According to HSE06 on r2SCAN geometries, an In atom (bonded to 6 O at 2.10 to 2.29 Å) (the higher in coupling of 2 such) in glassy In₂O₃ (melt-quench model no. 7, without defects) (remark: such values missed their lab check, which had only other elements; a learned potential made the glass) has a C_Q (e²qQ/h) of ¹¹⁵In of 272 MHz.
According to HSE06 on r2SCAN geometries, a Ga atom (bonded to 4 O; 3.44 Å from the defect) at interstitial H (charge -1; as H on metal; nearest metals Ga at 1.6 Å, Ga at 2.4 Å, Zn at 3.0 Å, Zn at 3.2 Å and Zn at 3.3 Å) in amorphous Ga-Zn oxide (Ga:Zn = 1:2) (remark: such values missed their lab check; a learned potential made the glass; usually not the lowest form at this charge; includes a lasting rearrangement of the glass) has a C_Q(⁷¹Ga) of 28.8 MHz.